Computed values

Calculations on the (10-10) surface of MgZn2F6 (P-31m) (8.8 Å film) with HSEsol yield an electron affinity of 2.80 eV. With r2SCAN, we obtain for the (010) surface of GaAlTe3 (Cc) (18.9 Å film) an electron affinity of 4.25 eV. Calculations on RbK2OsO4(100) (I-4m2) (9.5 Å film) with HSE06 yield an electron affinity of 3.73 eV. With optB88-vdW, we obtain for a nanosheet of IrSnS4 (P2/m) (2 layers) an electron affinity of 5.46 eV. With HSE06, we obtain for MgCd2ZnS4(11-20) (R3m) (10.0 Å film) an electron affinity of 3.61 eV. Calculations on a nanosheet of VPt2SSe5 (Cm) (1 layer) with rVV10 (remark: doubtful) yield an electron affinity of 5.02 eV. Calculations on a nanosheet of Sn3TeSe8 (R-3m) (1 layer) with LDA yield an electron affinity of 5.47 eV. With TM, we obtain for Cs2K2HgSb2(11-20) (R-3m) (6.1 Å film) an electron affinity of 1.62 eV. With r2SCAN+rVV10, we obtain for the (100) surface of Ag2TeS (Cmc21) (6.7 Å film) an electron affinity of 4.06 eV. With r2SCAN+D3(BJ), we obtain for In4GaP4As(100) (Imm2) (6.2 Å film) an electron affinity of 4.62 eV. With N12-SX, we obtain for a (110) slab of HgZnS2 (about 8 Å thick (on the ordered crystal's own axes), with Te for the outermost S) an electron affinity of 3.26 eV. Calculations on stannite-type Cu2HgGeTe4(100) (9.2 Å film) with PBEsol yield an electron affinity of 4.74 eV. Calculations on Ca2V2O7(110) (C2/m) (11.2 Å film) with r2SCAN+D3(BJ)-ATM yield an electron affinity of 3.30 eV. With HISS+SOC, we obtain for NaSrAs(110) (F-43m) (12.6 Å film) an electron affinity of 2.46 eV. With HSE06, we obtain for Al2B2P3As(11-20) (P3m1) (5.3 Å film) an electron affinity of 4.69 eV. Calculations on AcBr2I(110) (Cmcm) (8.9 Å film) with HSE06 yield an electron affinity of 2.76 eV. With HSE06, we obtain for InGaPSb(100) (Pmm2) (10.5 Å film) an electron affinity of 3.81 eV. Calculations on the (001) surface of SrZrO3 (C2/c) (11.1 Å film) with PBEsol yield an electron affinity of 1.81 eV. Calculations on In2Te3(0001) (R-3c) (6.7 Å film) with r2SCAN+D3(BJ) yield an electron affinity of 4.91 eV. Calculations on BeZnTe2(010) (Pna21) (8.2 Å film) with HSE06 yield an electron affinity of 2.87 eV. With PBEsol, we obtain for LiPoO2Br(001) (P21/m) (14.3 Å film) an electron affinity of 4.06 eV. With vdW-DF, we obtain for orthorhombic CaGeO3 perovskite(001) (10.5 Å film) an electron affinity of 4.49 eV. With r2SCAN+D3(BJ), we obtain for a nanosheet of HfPtS3Se (Pm) (2 layers) (remark: doubtful) an electron affinity of 5.52 eV. With HSE06, we obtain for Tl2ZnF4(001) (I4/mmm) (13.8 Å film) an electron affinity of 1.68 eV. Calculations on In2Ga2N3As(11-20) (P3m1) (8.9 Å film) with PBEsol yield an electron affinity of 4.66 eV. With HSE06, we obtain for Cs2IrFCl5(100) (I4mm) (14.2 Å film) an electron affinity of 5.81 eV. With HISS, we obtain for BaSrCa2Sb2O(100) (I4mm) (4.8 Å film) an electron affinity of 1.49 eV. With r2SCAN+SOC, we obtain for the (010) surface of InAuAs2 (C2/m) (3.7 Å film) an electron affinity of 4.41 eV. With r2SCAN, we obtain for a (001) slab of MnBiSe2Br (about 13 Å thick, with Sb for the outermost Bi) an electron affinity of 4.26 eV. Calculations on NaGaSi(11-20) (P63/mmc) (6.1 Å film) with HISS yield an electron affinity of 4.25 eV. With r2SCAN, we obtain for the (110) surface of CaHe2ZrF6 (Fm-3m) (9.0 Å film) an electron affinity of 3.11 eV. Calculations on BaSr4O5(010) (C2/m) (7.3 Å film) with r2SCAN+D4 yield an electron affinity of 0.91 eV.